Relaxed structures from a DFT study of these cases:
- an N vacancy with added 2 H near the interface of Si3N4 on the polar faces of Al0.25Ga0.75N
- an N vacancy near the interface of Si3N4 on the polar faces of Al0.25Ga0.75N

They can include metastable forms and reference structures, such as a clean host or a free molecule. Learned potentials proposed many of the starting structures, and made any amorphous part.

A periodic cell (Al20Ga55H23N145Si50, charge +2, net moment 1 μB), relaxed in r2SCAN:
293
Lattice="11.4786 0 0 -0.4415 11.4701 0 -0.3003 -0.2072 23.7841" pbc="T T T"
H 7.274 10.319 0.018
N 10.196 1.199 0.475
N 0.041 6.63 0.539
N 9.173 4.407 0.681
N 6.99 1.979 0.781
N 3.834 2.713 0.837
N 0.749 3.519 0.842
N 6.089 5.026 0.769
N 2.124 8.897 0.846
N 10.562 9.68 0.824
N 4.307 11.076 0.777
N 1.635 0.416 0.944
N 3.099 5.803 0.945
N 8.304 7.37 0.919
N 5.242 8.041 0.915
N 7.468 10.42 1.003
Ga 8.738 2.498 1.25
Ga 10.138 7.859 1.337
Al 9.248 10.966 1.317
Ga 6.54 0.277 1.429
Ga 3.358 0.891 1.441
Al 0.404 1.676 1.361
Ga 5.69 3.186 1.403
Ga 10.95 4.87 1.406
Ga 7.835 5.573 1.45
Ga 1.792 7.048 1.38
Al 0.839 10.188 1.417
Ga 2.58 4.097 1.462
Al 4.76 6.269 1.455
Ga 6.986 8.631 1.546
Ga 3.9 9.328 1.501
N 9.225 10.937 3.236
N 0.355 1.754 3.277
N 8.789 2.516 3.259
N 10.962 4.846 3.317
N 10.101 7.842 3.297
N 0.857 10.077 3.33
N 6.527 0.206 3.376
N 3.488 0.954 3.388
N 5.661 3.321 3.36
N 2.573 4.056 3.411
N 7.824 5.547 3.373
N 4.821 6.328 3.379
N 1.732 7.112 3.378
N 3.893 9.321 3.428
N 6.947 8.614 3.455
Ga 1.681 0.444 3.922
Ga 10.095 1.24 3.946
Ga 6.996 2.014 3.932
Al 3.038 5.83 3.928
Ga 10.544 9.649 3.932
Ga 3.901 2.753 3.986
Ga 0.8 3.518 3.968
Ga 9.2 4.287 3.957
Al 6.086 5.056 3.976
Ga -0.035 6.61 3.995
Ga 8.331 7.343 3.979
Al 5.215 8.079 4.015
Al 2.132 8.856 4.001
Ga 7.455 10.434 3.972
Ga 4.342 11.144 4.033
N 1.687 0.459 5.902
N 10.093 1.225 5.905
N 6.986 1.96 5.907
N 3.893 2.75 5.933
N 0.768 3.546 5.93
N 9.251 4.303 5.914
N 6.107 5.043 5.866
N 2.991 5.847 5.861
N 8.334 7.361 5.921
N 5.19 8.132 5.9
N 2.155 8.853 5.912
N 10.53 9.651 5.89
N 7.422 10.456 5.931
N -0.035 6.561 5.953
N 4.366 11.132 5.989
Al 6.545 0.216 6.526
Ga 8.759 2.5 6.512
Ga 5.667 3.259 6.53
Ga 2.566 4.048 6.513
Al 10.98 4.807 6.529
Ga 7.872 5.561 6.501
Ga 4.773 6.32 6.506
Al 1.712 7.096 6.5
Ga 10.109 7.874 6.533
Ga 6.977 8.644 6.504
Al 3.89 9.37 6.515
Ga 3.448 0.964 6.556
Ga 0.379 1.738 6.556
Ga 0.819 10.146 6.553
Ga 9.21 10.914 6.55
N 6.533 0.222 8.437
N 10.992 4.804 8.441
N 7.827 5.56 8.449
N 1.712 7.096 8.409
N 3.917 9.335 8.412
N 3.411 1.001 8.53
N 0.411 1.703 8.539
N 8.757 2.504 8.463
N 5.627 3.285 8.499
N 2.607 4.002 8.483
N 4.825 6.316 8.473
N 10.1 7.911 8.486
N 6.945 8.627 8.46
N 0.822 10.19 8.548
N 9.214 10.91 8.518
Ga 9.197 4.311 9.021
Al 6.104 5.035 9.04
Ga 8.32 7.368 9.025
Al 5.216 8.091 9.008
Ga 4.306 11.144 9.047
Ga 10.083 1.237 9.112
Ga 6.979 2.002 9.085
Al 3.894 2.753 9.091
Ga 0.84 3.516 9.119
Ga 3.026 5.805 9.058
Ga -0.062 6.618 9.053
Ga 2.15 8.872 9.085
Ga 7.422 10.416 9.075
Al 1.707 0.455 9.165
Ga 10.538 9.669 9.22
N 6.125 5.007 10.947
N 5.192 8.091 10.9
N 3.895 2.762 11.005
N 9.2 4.321 10.959
N 2.974 5.827 11.02
N -0.038 6.67 11.016
N 8.345 7.394 10.951
N 7.418 10.425 11.043
N 4.257 11.063 10.996
N 1.674 0.45 11.107
N 10.062 1.303 11.067
N 7.038 1.992 11.071
N 0.818 3.493 11.138
N 2.176 8.826 11.08
N 10.525 9.727 11.31
Ga 10.974 4.858 11.502
Ga 7.861 5.623 11.542
Ga 4.788 6.282 11.537
Ga 6.958 8.615 11.525
Ga 6.457 0.182 11.578
Al 8.782 2.591 11.581
Ga 5.665 3.233 11.613
Al 1.706 7.084 11.552
Al 3.931 9.291 11.57
Ga 3.47 0.966 11.7
Al 0.342 1.708 11.658
Ga 2.604 4.044 11.756
Ga 10.047 7.911 11.844
Ga 0.916 10.118 11.841
Ga 9.107 11.042 11.76
H 0.22 1.528 13.242
H 3.715 1.124 13.29
N 6.067 0.017 13.412
N 8.939 2.992 13.397
N 6.884 8.337 13.423
N 10.827 5.235 13.464
N 8.119 5.835 13.472
N 4.97 6.136 13.455
N 1.653 7.001 13.562
N 4.076 8.76 13.556
N 5.541 3.161 13.714
N 2.907 4.36 13.67
H 2.148 6.094 13.75
N 9.001 0.027 13.799
N 1.463 9.697 13.833
H 6.515 3.404 13.935
H -0.005 4.557 13.921
Si 9.158 4.609 13.935
Si -0.149 6.889 13.939
Si 8.314 7.504 13.886
H 4.342 9.702 13.906
Si 5.453 7.64 14.045
Si 4.549 4.671 14.211
H 0.43 2.646 14.268
Si 2.493 8.402 14.334
Si 5.568 1.351 14.431
H 9.295 11.004 14.353
Si 6.934 11.213 14.47
Si 8.816 1.745 14.557
N 0.542 3.381 14.987
N 7.233 1.415 15.122
Si 2.169 3.864 15.13
Si 0.863 10.562 15.12
N 1.522 0.763 15.362
N 10.645 10.632 15.546
N 9.256 4.394 15.598
N 8.524 7.94 15.607
N 3.365 2.719 15.682
N 4.644 0.452 15.762
N 10.076 1.839 15.765
N 5.702 7.66 15.753
N 6.58 10.198 15.769
N 4.702 4.83 15.938
N -0.262 6.936 15.86
Si 10.612 3.447 16.017
H 0.49 7.621 16.048
N 2.819 8.037 16.008
Si -0.117 0.803 16.127
Si 3.015 1.158 16.136
H 9.061 5.143 16.249
N 1.947 5.242 16.243
Si 7.047 8.621 16.258
Si 4.534 3.331 16.83
Si 9.758 7.655 16.766
Si 4.392 7.926 16.769
N 1.261 9.967 16.752
Si 5.271 10.877 16.78
H 6.428 2.069 16.921
Si 3.455 5.387 17.058
Si 0.534 5.642 17.099
Si -0.377 10.222 17.181
N 4.248 9.577 17.384
N 11.075 4.182 17.47
Si 2.522 9.173 17.485
N 5.691 2.36 17.569
H 6.821 6.032 17.65
N 2.578 1.351 17.776
N 10.296 8.927 17.806
N -0.146 0.334 17.86
N 9.404 6.432 17.884
N 6.853 0.126 18.023
N 3.48 3.991 18.035
N 4.055 6.697 17.952
N 7.116 8.768 17.975
H 2.035 0.614 18.2
N 0.614 6.742 18.426
H 8.716 2.134 18.56
Si 7.925 5.986 18.622
Si 7.378 10.367 18.726
Si 2.671 2.721 18.797
Si 10.049 3.87 18.939
Si 5.906 1.28 19.013
N 9.637 2.2 18.985
N 8.36 4.433 19.183
Si 10.564 6.511 19.211
N 2.101 8.842 19.198
Si 10.363 0.687 19.297
N 8.983 10.674 19.357
Si 10.103 9.3 19.527
Si 6.509 8.126 19.556
Si 4.283 6.273 19.685
N 4.977 -0.07 19.801
N 1.3 3.023 19.823
Si 1.61 7.264 19.819
N 10.938 4.98 19.914
N 3.83 2.289 19.959
N 5.424 4.899 20.003
N 2.566 5.853 20.123
N 7.506 6.857 20.068
N 4.901 7.923 20.109
N 6.41 2.481 20.22
N 9.895 7.758 20.151
N 6.645 9.75 20.155
Si 7.111 4.052 20.296
N 2.142 0.317 20.358
Si 1.132 4.645 20.485
N -0.031 9.886 20.465
Si 1.719 10.064 20.453
Si 4.899 3.365 20.612
Si 3.777 0.734 20.653
Si 4.785 9.737 20.656
Si 1.128 1.591 20.919
N 10.99 0.93 21.001
H -0.386 10.707 20.977
Si 8.694 7.357 21.319
N 0.701 7.362 21.409
H 0.166 8.23 21.376
N 3.141 9.876 21.528
Si 7.264 10.091 21.766
N 8.369 0.277 22.009
N 7.347 4.329 22.029
N 0.769 4.824 22.184
N 9.549 6.022 22.205
N 8.212 8.74 22.15
N 5.535 10.145 22.25
N 4.076 0.94 22.327
N 4.507 3.645 22.262
H 7.564 0.817 22.353
Si 9.802 1.252 22.392
N 1.67 2.296 22.396
N 10.107 3.033 22.373
H 5.466 6.137 22.388
Si -0.165 6.238 22.514
Si 8.956 4.399 22.695
Si 5.761 4.751 22.804
Si 4.057 10.827 22.817
Si 3.426 2.41 22.905
Si 0.369 3.344 22.906
H 1.901 8.672 23.609
H 10.215 9.451 23.583
H 7.945 7.316 23.692
H 4.97 7.89 23.679

A periodic cell (Al20Ga55H23N145Si50, charge +2, net moment 1 μB), relaxed in r2SCAN:
293
Lattice="11.4786 0 0 -0.4415 11.4701 0 -0.3003 -0.2072 23.7841" pbc="T T T"
H 7.283 10.311 0.021
N 10.197 1.2 0.476
N 0.042 6.632 0.541
N 9.175 4.409 0.68
N 6.992 1.98 0.788
N 3.835 2.715 0.838
N 0.751 3.522 0.842
N 6.09 5.026 0.769
N 2.125 8.899 0.848
N 10.563 9.681 0.827
N 4.307 11.078 0.777
N 8.304 7.371 0.922
N 5.243 8.042 0.919
N 1.637 0.417 0.952
N 3.1 5.804 0.955
N 7.47 10.42 1.007
Ga 8.742 2.498 1.244
Ga 10.139 7.858 1.334
Al 9.25 10.968 1.317
Ga 6.54 0.276 1.425
Ga 3.36 0.893 1.44
Al 0.405 1.679 1.359
Ga 5.69 3.188 1.401
Ga 10.952 4.872 1.402
Ga 7.836 5.572 1.448
Ga 1.791 7.049 1.378
Al 0.839 10.188 1.419
Ga 2.579 4.095 1.462
Al 4.763 6.269 1.455
Ga 6.987 8.631 1.548
Ga 3.901 9.33 1.501
N 9.226 10.937 3.239
N 0.356 1.754 3.279
N 8.79 2.514 3.259
N 10.963 4.846 3.317
N 10.101 7.842 3.299
N 0.858 10.076 3.333
N 6.528 0.204 3.378
N 3.489 0.953 3.39
N 5.66 3.319 3.362
N 2.573 4.054 3.414
N 7.825 5.546 3.375
N 4.822 6.328 3.382
N 1.732 7.113 3.381
N 3.893 9.32 3.432
N 6.947 8.613 3.46
Ga 1.681 0.444 3.92
Ga 10.096 1.24 3.945
Ga 6.997 2.012 3.928
Al 3.037 5.829 3.924
Ga 10.544 9.649 3.931
Ga 3.901 2.752 3.986
Ga 0.8 3.517 3.968
Ga 9.202 4.285 3.953
Al 6.086 5.054 3.974
Ga -0.035 6.609 3.993
Ga 8.331 7.342 3.978
Al 5.215 8.078 4.017
Al 2.132 8.855 4.003
Ga 7.456 10.433 3.972
Ga 4.343 11.144 4.033
N 1.688 0.456 5.907
N 10.095 1.222 5.907
N 6.987 1.956 5.908
N 3.892 2.747 5.938
N 0.768 3.543 5.933
N 9.253 4.299 5.913
N 6.105 5.039 5.865
N 2.989 5.844 5.862
N 8.333 7.359 5.925
N 5.188 8.13 5.906
N 2.154 8.851 5.917
N 10.532 9.649 5.893
N 7.423 10.453 5.936
N -0.036 6.558 5.953
N 4.366 11.13 5.994
Al 6.545 0.213 6.526
Ga 8.76 2.496 6.509
Ga 5.667 3.254 6.527
Ga 2.565 4.046 6.513
Al 10.981 4.806 6.529
Ga 7.872 5.554 6.491
Ga 4.769 6.314 6.502
Al 1.709 7.094 6.501
Ga 10.113 7.872 6.53
Ga 6.976 8.642 6.503
Al 3.886 9.369 6.517
Ga 9.212 10.912 6.55
Ga 3.448 0.961 6.56
Ga 0.381 1.736 6.559
Ga 0.819 10.145 6.557
N 6.533 0.216 8.442
N 10.993 4.804 8.442
N 7.825 5.55 8.439
N 1.707 7.094 8.413
N 3.91 9.334 8.418
N 3.414 0.995 8.541
N 0.414 1.698 8.547
N 8.758 2.497 8.462
N 5.626 3.278 8.499
N 2.606 3.998 8.487
N 4.819 6.307 8.473
N 10.102 7.911 8.485
N 6.941 8.622 8.47
N 9.216 10.906 8.522
N 0.822 10.189 8.559
Ga 9.2 4.305 9.015
Al 6.104 5.027 9.031
Ga 8.325 7.352 9.001
Al 5.203 8.082 8.994
Ga 10.086 1.233 9.113
Ga 6.981 1.998 9.084
Al 3.894 2.751 9.092
Ga 0.837 3.515 9.123
Ga 3.017 5.801 9.062
Ga -0.066 6.618 9.063
Ga 2.144 8.866 9.096
Ga 7.427 10.417 9.07
Ga 4.309 11.137 9.054
Al 1.71 0.453 9.176
Ga 10.539 9.666 9.227
N 9.202 4.315 10.949
N 6.126 5 10.94
N 8.346 7.371 10.928
N 5.179 8.075 10.895
N 3.896 2.76 11.012
N 2.96 5.827 11.027
N -0.055 6.68 11.028
N 4.267 11.051 11.017
N 1.69 0.451 11.134
N 10.063 1.296 11.069
N 7.041 1.982 11.069
N 0.814 3.494 11.138
N 2.174 8.817 11.091
N 7.425 10.406 11.057
N 10.53 9.728 11.32
Ga 6.959 8.58 11.408
Ga 10.969 4.864 11.518
Ga 7.867 5.605 11.535
Ga 4.778 6.26 11.522
Ga 6.471 0.175 11.593
Al 8.784 2.587 11.578
Ga 5.672 3.23 11.615
Al 1.685 7.081 11.583
Al 3.923 9.276 11.583
Ga 3.49 0.967 11.686
Al 0.341 1.712 11.667
Ga 2.594 4.04 11.764
Ga 9.116 11.043 11.78
Ga 10.035 7.912 11.855
Ga 0.921 10.112 11.865
H 0.208 1.528 13.245
H 3.883 1.165 13.316
N 6.109 -0.001 13.429
N 8.927 3.01 13.381
N 4.993 6.092 13.44
N 6.872 8.278 13.391
N 10.823 5.218 13.459
N 8.126 5.86 13.467
N 1.631 6.994 13.583
N 4.071 8.721 13.571
N 5.541 3.161 13.694
N 2.903 4.348 13.67
H 6.849 9.237 13.728
N 9.002 0.061 13.825
H 2.137 6.093 13.768
N 1.481 9.704 13.834
H 6.511 3.386 13.943
H -0.021 4.522 13.91
Si 9.156 4.618 13.94
Si 8.446 7.5 13.885
H 4.329 9.654 13.947
Si -0.141 6.833 14.107
Si 5.393 7.567 14.086
Si 4.543 4.634 14.213
H 0.427 2.646 14.286
Si 5.48 1.337 14.386
Si 2.463 8.383 14.367
H 9.304 11.053 14.385
Si 6.951 11.325 14.54
Si 8.809 1.805 14.578
N 0.537 3.388 14.996
N 7.207 1.481 15.135
Si 2.162 3.873 15.142
Si 0.874 10.572 15.12
N 1.522 0.779 15.344
N 10.656 10.639 15.536
N 9.207 4.357 15.599
N 8.543 7.975 15.589
N 3.372 2.718 15.676
N 6.593 10.194 15.745
N 4.626 0.431 15.754
N 10.079 1.853 15.769
N -0.354 6.815 15.843
N 5.721 7.669 15.758
N 4.705 4.828 15.933
Si 10.608 3.467 16.035
N 2.844 8.041 16.02
Si -0.116 0.809 16.124
Si 3.005 1.16 16.141
H 9.046 5.128 16.236
N 1.952 5.26 16.229
Si 7.079 8.623 16.282
Si 9.829 7.622 16.721
Si 4.532 3.334 16.834
Si 4.406 7.931 16.79
N 1.289 10.008 16.752
Si 5.26 10.87 16.779
H 6.414 2.065 16.906
Si 0.506 5.747 17.017
Si 3.447 5.393 17.055
Si -0.362 10.216 17.17
N 4.258 9.574 17.397
N 11.078 4.22 17.464
Si 2.516 9.168 17.48
N 5.681 2.349 17.563
H 6.815 6.045 17.664
N -0.143 0.334 17.85
N 2.568 1.363 17.776
N 10.302 8.927 17.787
N 9.393 6.455 17.888
N 6.851 0.119 18.009
N 3.478 3.996 18.032
N 4.073 6.692 17.953
N 7.117 8.773 17.983
H 2.026 0.625 18.199
N 0.61 6.76 18.426
H 8.718 2.154 18.574
Si 7.931 5.997 18.624
Si 7.381 10.373 18.73
Si 2.665 2.732 18.798
Si 10.064 3.89 18.916
Si 5.907 1.281 19.006
N 9.65 2.215 18.974
N 8.362 4.44 19.179
Si 10.564 6.522 19.201
N 2.112 8.848 19.194
Si 10.367 0.696 19.284
N 8.985 10.682 19.348
Si 10.108 9.3 19.501
Si 6.511 8.128 19.568
Si 4.282 6.275 19.689
N 4.98 -0.064 19.799
N 1.296 3.031 19.825
Si 1.603 7.269 19.805
N 10.934 4.994 19.918
N 3.827 2.297 19.959
N 5.425 4.902 20.007
N 2.566 5.862 20.119
N 7.506 6.861 20.078
N 4.901 7.928 20.111
N 6.412 2.484 20.212
N 9.896 7.769 20.152
N 6.646 9.757 20.157
Si 7.116 4.057 20.289
N 2.143 0.324 20.357
N -0.027 9.893 20.443
Si 1.72 10.069 20.442
Si 1.124 4.657 20.475
Si 4.902 3.368 20.61
Si 3.778 0.741 20.651
Si 4.784 9.741 20.655
Si 1.128 1.597 20.917
N 10.99 0.935 20.997
H -0.387 10.707 20.959
Si 8.699 7.368 21.318
N 0.703 7.371 21.41
H 0.162 8.235 21.372
N 3.142 9.882 21.525
Si 7.264 10.097 21.767
N 8.369 0.284 22.008
N 7.35 4.329 22.027
N 0.772 4.831 22.182
N 9.549 6.03 22.21
N 8.209 8.746 22.158
H 7.564 0.827 22.343
N 4.077 0.944 22.327
N 4.511 3.646 22.263
N 5.534 10.151 22.25
Si 9.806 1.257 22.383
N 1.671 2.299 22.397
N 10.11 3.037 22.376
H 5.469 6.14 22.392
Si -0.163 6.244 22.507
Si 8.958 4.405 22.69
Si 5.765 4.752 22.801
Si 4.055 10.83 22.814
Si 3.426 2.413 22.902
Si 0.371 3.351 22.903
H 1.901 8.673 23.611
H 10.216 9.453 23.586
H 7.944 7.317 23.695
H 4.972 7.891 23.682

A periodic cell (Al20Ga55H23N145Si50, charge +1), relaxed in r2SCAN:
293
Lattice="11.4786 0 0 -0.4415 11.4701 0 -0.3003 -0.2072 23.7841" pbc="T T T"
H 7.224 10.329 0.014
N 10.186 1.194 0.473
N 0.034 6.621 0.546
N 9.167 4.401 0.683
N 6.977 1.98 0.777
N 3.825 2.711 0.829
N 0.742 3.513 0.838
N 6.08 5.026 0.763
N 2.108 8.896 0.835
N 10.546 9.675 0.813
N 4.298 11.073 0.77
N 1.62 0.414 0.937
N 3.086 5.802 0.937
N 8.289 7.367 0.914
N 5.226 8.04 0.902
N 7.449 10.421 0.994
Ga 8.725 2.495 1.24
Ga 10.125 7.853 1.327
Al 9.23 10.963 1.302
Ga 6.522 0.281 1.423
Ga 3.345 0.89 1.427
Al 0.39 1.674 1.355
Ga 5.676 3.189 1.394
Ga 10.943 4.864 1.402
Ga 7.824 5.569 1.442
Al 4.747 6.267 1.442
Ga 1.78 7.047 1.376
Al 0.821 10.186 1.405
Ga 2.569 4.094 1.451
Ga 6.968 8.631 1.534
Ga 3.883 9.327 1.488
N 8.766 2.522 3.248
N 9.201 10.942 3.22
N 0.334 1.76 3.268
N 10.943 4.849 3.312
N 10.077 7.845 3.288
N 0.834 10.08 3.317
N 6.5 0.214 3.366
N 3.465 0.96 3.374
N 5.636 3.328 3.351
N 2.551 4.062 3.4
N 7.801 5.551 3.366
N 4.797 6.334 3.366
N 1.71 7.115 3.369
N 6.92 8.618 3.443
N 3.867 9.325 3.412
Ga 1.658 0.449 3.909
Ga 10.071 1.247 3.93
Ga 6.971 2.022 3.921
Ga 9.179 4.292 3.947
Al 3.014 5.835 3.921
Ga 10.519 9.654 3.917
Ga 3.876 2.759 3.978
Ga 0.781 3.524 3.963
Al 6.059 5.064 3.966
Ga -0.059 6.614 3.988
Ga 8.304 7.348 3.968
Al 5.185 8.084 4.002
Al 2.107 8.86 3.99
Ga 7.428 10.442 3.954
Ga 4.314 11.148 4.021
N 1.656 0.472 5.884
N 10.062 1.243 5.883
N 6.951 1.975 5.892
N 3.857 2.763 5.922
N 0.74 3.561 5.922
N 9.221 4.315 5.901
N 6.068 5.057 5.853
N 2.958 5.859 5.851
N -0.069 6.572 5.944
N 8.296 7.373 5.909
N 5.147 8.142 5.883
N 2.123 8.86 5.895
N 10.497 9.663 5.871
N 7.384 10.474 5.907
N 4.328 11.14 5.973
Al 6.504 0.232 6.509
Ga 0.349 1.753 6.543
Ga 8.725 2.512 6.496
Ga 5.629 3.272 6.52
Ga 2.536 4.066 6.518
Al 10.948 4.82 6.525
Ga 7.835 5.567 6.482
Ga 4.733 6.334 6.507
Al 1.678 7.106 6.498
Ga 10.074 7.888 6.519
Ga 6.93 8.664 6.476
Al 3.849 9.381 6.512
Ga 0.792 10.157 6.534
Ga 9.175 10.933 6.521
Ga 3.415 0.977 6.551
N 6.48 0.246 8.412
N 8.713 2.524 8.442
N 10.951 4.82 8.435
N 7.78 5.567 8.427
N 1.664 7.109 8.4
N 6.881 8.661 8.421
N 3.863 9.35 8.407
N 3.373 1.02 8.515
N 0.373 1.725 8.516
N 5.582 3.305 8.48
N 2.573 4.031 8.484
N 4.777 6.336 8.473
N 10.045 7.935 8.471
N 0.794 10.206 8.51
N 9.168 10.942 8.474
Ga 9.158 4.323 9.008
Al 6.052 5.05 9.03
Ga 8.24 7.393 8.956
Al 5.164 8.115 9.008
Ga 7.376 10.448 9.038
Al 1.667 0.471 9.147
Ga 10.045 1.262 9.091
Ga 6.932 2.024 9.068
Al 3.852 2.772 9.097
Ga 0.811 3.534 9.122
Ga 2.974 5.836 9.098
Ga -0.108 6.641 9.051
Ga 2.097 8.877 9.105
Ga 4.258 11.157 9.052
Ga 10.507 9.72 9.165
N 6.085 5.027 10.936
N 8.21 7.423 10.87
N 5.141 8.118 10.9
N 10.023 1.339 11.037
N 6.99 2.02 11.036
N 3.854 2.781 10.996
N 9.153 4.336 10.958
N -0.137 6.711 11.007
N 7.372 10.477 10.988
N 4.207 11.072 11
N 1.618 0.464 11.061
N 0.793 3.522 11.129
N 2.919 5.88 11.062
N 2.108 8.822 11.085
N 10.491 9.799 11.205
Ga 10.941 4.884 11.49
Ga 7.83 5.652 11.452
Ga 6.9 8.682 11.51
Ga 6.397 0.234 11.553
Al 0.31 1.727 11.639
Al 8.729 2.592 11.578
Ga 5.616 3.246 11.636
Ga 4.753 6.312 11.551
Ga 9.916 8.009 11.608
Al 3.856 9.294 11.584
Ga 3.399 0.984 11.714
Al 1.591 7.096 11.693
Ga 9.065 11.081 11.725
Ga 2.588 4.081 11.795
Ga 0.885 10.145 11.845
H 0.195 1.513 13.216
H 3.477 1.057 13.272
N 6.126 0.062 13.418
N 8.867 2.905 13.4
N 10.804 5.097 13.441
N 6.733 8.81 13.434
N 8.25 5.923 13.505
N 5.181 6.189 13.458
N 1.357 7.094 13.588
N 3.946 8.701 13.566
N 5.568 3.205 13.657
N 2.989 4.371 13.67
N 8.871 -0.101 13.756
H -0.017 4.379 13.812
Si 9.189 7.515 13.844
N 1.485 9.771 13.824
H 6.551 3.367 13.9
Si 9.192 4.483 13.945
H 7.292 5.925 13.878
H 4.081 9.654 13.947
Si 5.448 7.775 14.035
Si 6.843 10.469 14.066
Si 4.615 4.695 14.198
H 0.497 2.59 14.323
Si -0.169 6.656 14.262
Si 2.326 8.309 14.347
H 9.212 10.953 14.286
Si 5.768 1.292 14.57
Si 8.673 1.64 14.613
N 0.586 3.358 15.004
Si 2.217 3.888 15.12
Si 0.893 10.574 15.131
N 7.191 1.677 15.342
N 1.494 0.773 15.39
H 9.213 9.163 15.494
N 9.247 4.328 15.612
N 8.78 8.21 15.605
N 10.664 10.562 15.597
N 10.072 1.785 15.719
N 3.391 2.711 15.687
N 5.793 7.651 15.74
N 6.617 10.203 15.749
N 4.67 0.422 15.77
N 4.756 4.817 15.935
Si 10.63 3.393 16.022
N -0.269 6.699 15.998
N 2.856 8.018 16.014
Si -0.142 0.762 16.138
Si 3.028 1.153 16.129
H 9.162 5.131 16.221
N 1.995 5.207 16.281
Si 7.079 8.651 16.289
Si 4.574 3.306 16.824
Si 4.439 7.904 16.751
N 1.355 10.016 16.766
Si 5.319 10.877 16.761
H 6.458 2.075 16.916
Si 9.992 7.57 16.86
Si 3.504 5.367 17.058
Si 0.572 5.631 17.11
Si -0.271 10.204 17.234
N 4.314 9.546 17.384
N 11.083 4.128 17.487
Si 2.575 9.142 17.472
N 5.709 2.331 17.595
H 6.83 6.028 17.681
N 2.615 1.34 17.779
N -0.122 0.315 17.883
N 9.401 6.428 17.944
N 4.12 6.677 17.948
N 10.43 8.896 17.873
N 6.896 0.095 18.038
N 3.537 3.98 18.047
N 7.179 8.748 17.989
H 2.083 0.599 18.207
H 8.757 2.077 18.459
N 0.629 6.67 18.512
Si 7.931 5.965 18.655
Si 7.42 10.35 18.746
Si 2.7 2.717 18.785
Si 10.057 3.828 18.927
Si 5.944 1.258 19.005
N 9.62 2.156 18.993
N 8.365 4.405 19.191
N 2.121 8.823 19.201
Si 10.378 0.663 19.307
Si 10.576 6.456 19.272
N 9.022 10.634 19.381
Si 6.529 8.11 19.57
Si 10.154 9.272 19.567
Si 4.311 6.255 19.683
N 4.998 -0.082 19.803
N 1.32 3.009 19.816
Si 1.635 7.242 19.84
N 3.823 2.288 19.984
N 5.453 4.882 20.018
N 10.921 4.916 19.952
N 2.606 5.84 20.144
N 7.518 6.844 20.098
N 4.921 7.912 20.114
N 6.418 2.451 20.241
N 9.922 7.733 20.194
N 6.666 9.733 20.163
Si 7.125 4.017 20.302
N 2.161 0.299 20.357
Si 1.141 4.622 20.482
N 0.003 9.863 20.523
Si 1.748 10.046 20.454
Si 3.795 0.729 20.645
Si 4.911 3.35 20.613
Si 4.803 9.728 20.653
Si 1.148 1.58 20.907
N 11.006 0.924 21.005
H -0.349 10.688 21.028
Si 8.706 7.346 21.34
N 0.731 7.344 21.445
H 0.207 8.219 21.414
N 3.163 9.858 21.534
Si 7.278 10.078 21.774
N 8.381 0.267 22.001
N 7.355 4.31 22.036
N 0.783 4.81 22.189
N 9.556 6.008 22.223
N 8.223 8.73 22.172
H 7.57 0.817 22.309
N 4.083 0.93 22.325
N 4.515 3.637 22.264
N 5.55 10.14 22.254
Si 9.811 1.246 22.384
N 1.675 2.283 22.393
N 10.109 3.022 22.378
H 5.48 6.134 22.383
Si -0.152 6.223 22.521
Si 8.96 4.388 22.697
Si 5.767 4.744 22.795
Si 4.065 10.819 22.81
Si 3.43 2.403 22.893
Si 0.372 3.331 22.9
H 1.883 8.663 23.597
H 10.192 9.442 23.573
H 7.929 7.318 23.688
H 4.953 7.889 23.665
